Computed values

Crystal, System, Functional, Remark, "Fermi level, counted upwards from the conduction band minimum, at which the ion takes two electrons and parts into a neutral O vacancy and a distant ion (charge +1) [eV]"
F_O in low-density a-InGaZnO4 (4.75 g/cm³), "at an O site originally bonded to Ga at 1.80 Å, Zn at 1.91 Å, Zn at 2.10 Å", HISS, a learned potential made the glass; not checked against measurements; one site in one model, -0.19
fluorine incorporated in place of oxygen in an amorphous In-Zn-O network (In-to-Zn ratio of 1 to 2), "at an O site originally bonded to Zn at 1.95 Å, Zn at 1.98 Å, In at 2.17 Å, In at 2.28 Å", DD-PBE0, a learned potential made the glass; not checked against measurements; one site in one model; may include the glass's own relaxation, 0.63
"fluorine incorporated in place of oxygen in an amorphous oxide of In, Ga and Zn in the atomic ratio 3:2:1", "at an O site originally bonded to Ga at 1.88 Å, Ga at 1.89 Å, In at 2.25 Å, In at 2.29 Å", HSE06 (relaxed in HSE06), a learned potential made the glass; not checked against measurements; one site in one model, 0.62